Q: What does HSE06 on r²SCAN geometries give for an In atom (bonded to 6 O; 3.56 Å from the defect) at an O vacancy (charge +2; the missing O was bonded to 3 In; nearest metals In at 2.3 Å, In at 2.4 Å, In at 3.0 Å, Ga at 3.5 Å and In at 3.6 Å) in amorphous InGaZnO4 of low density (5.53 g/cm³) (remark: such values missed their lab check, which had only other elements; a learned potential made the glass; includes a lasting rearrangement of the glass)?
A: The quadrupole coupling C_Q of ¹¹⁵In is -208 MHz.